- MgHg2Zn3Te6 [Cm]: PBEsol E_f -0.3 eV per atom
- orthorhombic TaCo6Ge5 [No. 65]: PET-OMat-S (machine-learned potential) E_f -0.1 eV per atom
- monoclinic Sr3Al2In4 [No. 12]: PET-OMat-S (machine-learned potential) E_f -0.4 eV per atom
- rhombohedral MgAl2S4 [No. 166]: r2SCAN+rVV10 E_f -1.4 eV per atom
- Nb2MoAl [P42/mmc]: PET-MAD-S 1.6 (machine-learned potential) E_f -0.2 eV per atom
- monoclinic MgAg2SiSSe3 [No. 8]: rSCAN (remark: doubtful: it includes the strain energy of another functional's geometry) E_f -0.6 eV per atom
- orthorhombic AuCuTe [No. 63]: LAK (remark: doubtful: it includes the strain energy of another functional's geometry) E_f -0.1 eV per atom
- trigonal RbNiO6I [No. 149]: PBEsol E_f -0.9 eV per atom
- monoclinic HfZrTiSe6 [No. 8]: rev-vdW-DF2 E_f -1.3 eV per atom
- Ta2Nb4As3P3 [Cm]: SOGGA (remark: doubtful: it includes the strain energy of another functional's geometry) E_f -0.9 eV per atom
- tetragonal W3CrO12 [No. 107]: HSE06 (remark: doubtful: it includes the strain energy of another functional's geometry) E_f -1.8 eV per atom
- SrSn2 [C2/m]: PET-OMAD-S (machine-learned potential) E_f -0.6 eV per atom
- Ge3Si2 [Imma]: LAK (remark: doubtful: it includes the strain energy of another functional's geometry) E_f 0.0 eV per atom
- monoclinic Ag3MnF7 [No. 8]: LDA (remark: doubtful: it includes the strain energy of another functional's geometry) E_f -1.7 eV per atom
- tetragonal Gd2CuO4 [No. 139]: PBEsol E_f -2.7 eV per atom
- Fe5Ru4Si3 [Imm2]: HSE06 E_f -0.5 eV per atom
- CoPt6Sn [P4/mmm]: N12 E_f -0.2 eV per atom
- Ba6Mo3O14 [P3]: OFR2 (remark: doubtful: it includes the strain energy of another functional's geometry) E_f -2.6 eV per atom
- cubic NbMn4Co [No. 216]: r2SCAN (remark: doubtful) E_f 0.2 eV per atom
- monoclinic C22I14 [No. 12]: PET-MAD-S 1.6+D3(BJ) (machine-learned potential) E_f 0.4 eV per atom
- orthorhombic Fe3Ga2Si4 [No. 63]: PET-OMat-S (machine-learned potential) E_f -0.3 eV per atom
- orthorhombic Ru5Al2In [No. 65]: PBEsol E_f -0.1 eV per atom
- orthorhombic Sr4Al5Cd [No. 38]: HSE06 E_f -0.2 eV per atom
- PtZn3 [I4/mmm]: BLYP E_f -0.3 eV per atom